According to PET-OMat-S (machine-learned potential), a neutral Sb antisite on the Nb site in A15 Nb3Sb (32-atom supercell, Sb-rich conditions) has a ΔEf of 0.96 eV.
At the rev-vdW-DF2 level, Pt5Ni3Ge7Si (space group Pm) shows a near-Fermi-level density of states (DOS, window half-width ≈ 0.4 eV) of 0.321 states/eV per atom.
At the WC level, P substituting for N (next to 6 Sc) in Sc6AlN7 (space group R-3) (1 in 14) shows a computed highest occupied to lowest unoccupied eigenvalue gap of 0.000 eV.
According to r2SCAN, V7Nb7Ta7C13P (space group #146) has a near-Fermi-level density of states (DOS, window half-width ≈ 0.4 eV) of 0.456 states/eV per atom.
At the SevenNet-0 (machine-learned potential) level, Ti2Mo3S5Se5 (space group #8) (remark: doubtful: it includes the strain energy of another functional's geometry) shows a ΔEf of -0.91 eV atom⁻¹.
According to LDA, the (010) surface of Co3Si (space group #63) (film thickness 3.7 Å) has a near-Fermi-level density of states (DOS, window half-width ≈ 0.2 eV) of 1.675 states/eV per atom, a spin polarisation near the Fermi level of -64.83 % and a largest single-site spin moment (m_max) of 1.669 μ_B.
According to r2SCAN+D3(BJ), a 2D sheet of PdBr3 (space group #12) (1-layer-thick film) has a ⟨dNN⟩ of 2.488 Å, an out-of-plane distance between the outermost atoms of 2.918 Å, an a-axis lattice constant of 6.350 Å and a unit-cell edge length b of 11.37 Å.
According to HSE06+D3(BJ), a neutral Ti antisite on the Hf site (next to 3 S and 3 Se) in Ti2Hf2SSe7 (space group #156) (pure-element reservoirs, 36-atom supercell) (remark: doubtful: it includes the strain energy of another functional's geometry) has a ΔEf of 1.04 eV.
At the r2SCAN+rVV10 level, Ru substituting for Ir in Cs3IrO4 (space group I4/mmm) (1 in 4) (remark: doubtful: it includes the strain energy of another functional's geometry) shows a ΔE_sub of 0.15 eV.
At the LDA level, a neutral Ru vacancy defect in Ru2Cl5I (space group #38) (32-atom supercell) shows a near-Fermi-level density of states (DOS, window half-width ≈ 0.4 eV) of 0.855 states/eV per atom.
At the HSE03 level, the (001) surface of NiYGe2 (space group #63) (film thickness 4.1 Å) shows an electron work function of 4.41 eV.
At the vdW-DF2 level, NiCo4 (space group #12) (remark: doubtful: it includes the strain energy of another functional's geometry) shows a ΔEf of 0.11 eV atom⁻¹.